Calculated properties

Q: What does r²SCAN give for monoclinic Fe4CoSe8 (space group C2/m)?
A: The volume is 18 Å³ per atom.

Q: What does r²SCAN give for PbCd3S3Se (space group R3m) (at 6 GPa)?
A: The volume is 26 Å³ per atom.